Calculated properties

crystal, case, method, shortest bond from adsorbate C to surface Mo [Å], shortest bond from adsorbate N to surface Mo [Å], largest change in N-N bond length on adsorption [Å], largest change in C-C bond length on adsorption [Å], maximum adsorption-induced C–N bond length change [Å]
benzotriazole adsorbed on bare Mo(110), "adsorbed as the whole molecule, 0.89 per square nanometre", r²SCAN+rVV10, 2.19, 2.18, 0.151, 0.080, 0.077